Simulation summary

r2SCAN+rVV10 run on RbTmSnBr6 in P312, 119Sn Mössbauer spectrum finished: Sn isomer shift δ (vs. CaSnO3 or SnO2) = 4.24 mm/s, QS(Sn) = -0.06 mm/s, electric field gradient V_zz at Sn = 0.70 ×10²¹ V/m², η_Q(Sn) = 0.00
DFT (r2SCAN) run on Ca3Au4Sn2 in C2/m, 119Sn Mössbauer spectrum finished: Sn isomer shift δ (vs. CaSnO3 or SnO2) = 1.94 mm/s, QS(Sn) = -1.52 mm/s, electric field gradient V_zz at Sn = 18.2 ×10²¹ V/m², η_Q(Sn) = 0.24
DFT (r2SCAN) run on LiCrSnS4 in Imma, 119Sn Mössbauer spectrum finished: Sn isomer shift δ (vs. CaSnO3 or SnO2) = 1.20 mm/s, QS(Sn) = 0.31 mm/s, electric field gradient V_zz at Sn = -3.70 ×10²¹ V/m², η_Q(Sn) = 0.33
DFT (r2SCAN) run on La6SnO12 in P-1, 119Sn Mössbauer spectrum finished: Sn isomer shift δ (vs. CaSnO3 or SnO2) = 0.20 mm/s, QS(Sn) = -0.73 mm/s, electric field gradient V_zz at Sn = 8.75 ×10²¹ V/m², η_Q(Sn) = 0.14
DFT (r2SCAN) run on La2IrSn in Cmcm, 119Sn Mössbauer spectrum finished: Sn isomer shift δ (vs. CaSnO3 or SnO2) = 2.07 mm/s, QS(Sn) = 1.33 mm/s, electric field gradient V_zz at Sn = -14.4 ×10²¹ V/m², η_Q(Sn) = 0.85
DFT (r2SCAN) run on Y2MgSn in P4/mmm, 119Sn Mössbauer spectrum finished: Sn isomer shift δ (vs. CaSnO3 or SnO2) = 1.73 mm/s, QS(Sn) = 0.94 mm/s, electric field gradient V_zz at Sn = -11.3 ×10²¹ V/m², η_Q(Sn) = 0.00
DFT (r2SCAN) run on BaCuSn2 in Cmcm, 119Sn Mössbauer spectrum finished: Sn isomer shift δ (vs. CaSnO3 or SnO2) = 2.13 mm/s, QS(Sn) = -0.51 mm/s, electric field gradient V_zz at Sn = 6.09 ×10²¹ V/m², η_Q(Sn) = 0.14
DFT (r2SCAN) run on ScTiSn in P4/nmm, 119Sn Mössbauer spectrum finished: Sn isomer shift δ (vs. CaSnO3 or SnO2) = 1.71 mm/s, QS(Sn) = 0.05 mm/s, electric field gradient V_zz at Sn = -0.55 ×10²¹ V/m², η_Q(Sn) = 0.00
r2SCAN+rVV10 run on Ba2Ag4SnSb3 in P-4m2, 119Sn Mössbauer spectrum finished: Sn isomer shift δ (vs. CaSnO3 or SnO2) = 2.51 mm/s, QS(Sn) = 2.23 mm/s, electric field gradient V_zz at Sn = -26.9 ×10²¹ V/m², η_Q(Sn) = 0.00
r2SCAN+rVV10 run on Cs3Cu2SnBr9 in P-3m1, 119Sn Mössbauer spectrum finished: Sn isomer shift δ (vs. CaSnO3 or SnO2) = 2.46 mm/s, QS(Sn) = -0.03 mm/s, electric field gradient V_zz at Sn = 0.41 ×10²¹ V/m², η_Q(Sn) = 0.00
DFT (r2SCAN) run on Sc3SnN in Pm-3m, 119Sn Mössbauer spectrum finished: Sn isomer shift δ (vs. CaSnO3 or SnO2) = 1.57 mm/s, QS(Sn) = 0.00 mm/s
DFT (r2SCAN) run on MgGa2Sn2 in P4/mbm, 119Sn Mössbauer spectrum finished: Sn isomer shift δ (vs. CaSnO3 or SnO2) = 2.70 mm/s, QS(Sn) = 0.28 mm/s, electric field gradient V_zz at Sn = -3.24 ×10²¹ V/m², η_Q(Sn) = 0.38
DFT (r2SCAN) run on Mn3Sn(PO4)6 in P1, 119Sn Mössbauer spectrum finished: Sn isomer shift δ (vs. CaSnO3 or SnO2) = -0.37 mm/s, QS(Sn) = -0.13 mm/s, electric field gradient V_zz at Sn = 1.33 ×10²¹ V/m², η_Q(Sn) = 0.95
DFT (r2SCAN) run on EuZnSn in Pnma, 119Sn Mössbauer spectrum finished: Sn isomer shift δ (vs. CaSnO3 or SnO2) = 1.80 mm/s, QS(Sn) = 0.45 mm/s, electric field gradient V_zz at Sn = -5.18 ×10²¹ V/m², η_Q(Sn) = 0.59
DFT (r2SCAN) run on BaSn3 in P6_3/mmc, 119Sn Mössbauer spectrum finished: Sn isomer shift δ (vs. CaSnO3 or SnO2) = 2.46 mm/s, QS(Sn) = -0.65 mm/s, electric field gradient V_zz at Sn = 7.81 ×10²¹ V/m², η_Q(Sn) = 0.16
r2SCAN+rVV10 run on antiperovskite Ba3SnO in Pm-3m, 119Sn Mössbauer spectrum finished: Sn isomer shift δ (vs. CaSnO3 or SnO2) = 1.83 mm/s, QS(Sn) = 0.00 mm/s
r2SCAN+rVV10 run on Pb2MnSnBr8 in P2/m, 119Sn Mössbauer spectrum finished: Sn isomer shift δ (vs. CaSnO3 or SnO2) = 4.21 mm/s, QS(Sn) = -0.26 mm/s, electric field gradient V_zz at Sn = 2.97 ×10²¹ V/m², η_Q(Sn) = 0.64
r2SCAN+rVV10 run on KPbSnBr5 in C2/c, 119Sn Mössbauer spectrum finished: Sn isomer shift δ (vs. CaSnO3 or SnO2) = 3.92 mm/s, QS(Sn) = 0.62 mm/s, electric field gradient V_zz at Sn = -6.91 ×10²¹ V/m², η_Q(Sn) = 0.69
DFT (r2SCAN) run on Zr4SnC2 in Cmcm, 119Sn Mössbauer spectrum finished: Sn isomer shift δ (vs. CaSnO3 or SnO2) = 1.84 mm/s, QS(Sn) = -0.84 mm/s, electric field gradient V_zz at Sn = 10.2 ×10²¹ V/m², η_Q(Sn) = 0.14
r2SCAN+rVV10 run on Li2SnVBr6 in R3, 119Sn Mössbauer spectrum finished: Sn isomer shift δ (vs. CaSnO3 or SnO2) = 4.23 mm/s, QS(Sn) = -0.05 mm/s, electric field gradient V_zz at Sn = 0.56 ×10²¹ V/m², η_Q(Sn) = 0.00
r2SCAN+rVV10 run on Y3SnSe2 in Immm, 119Sn Mössbauer spectrum finished: Sn isomer shift δ (vs. CaSnO3 or SnO2) = 1.87 mm/s, QS(Sn) = -0.15 mm/s, electric field gradient V_zz at Sn = 1.79 ×10²¹ V/m², η_Q(Sn) = 0.36
DFT (r2SCAN) run on Zr6SnTe in Pm-3, 119Sn Mössbauer spectrum finished: Sn isomer shift δ (vs. CaSnO3 or SnO2) = 1.47 mm/s, QS(Sn) = 0.00 mm/s
DFT (r2SCAN) run on Pd14AuSn in Amm2, 119Sn Mössbauer spectrum finished: Sn isomer shift δ (vs. CaSnO3 or SnO2) = 1.50 mm/s, QS(Sn) = -0.43 mm/s, electric field gradient V_zz at Sn = 5.15 ×10²¹ V/m², η_Q(Sn) = 0.10
DFT (r2SCAN) run on LaRuSn3 in Pm-3n, 119Sn Mössbauer spectrum finished: Sn isomer shift δ (vs. CaSnO3 or SnO2) = 1.99 mm/s, QS(Sn) = -1.73 mm/s, electric field gradient V_zz at Sn = 18.4 ×10²¹ V/m², η_Q(Sn) = 0.91